Task: estimate the HSE06 result for GaN(10-10) contacted by Pt(311), with hydrogen in an interstitial site at the interface (2D concentration of 2.02×10¹⁴ atoms per cm²) (remark: a lone dopant may differ; an idealized interface; the same calculation in r2SCAN failed its lab check on Si and Ge).
Answer: electron barrier 1.81 eV and hole barrier 1.38 eV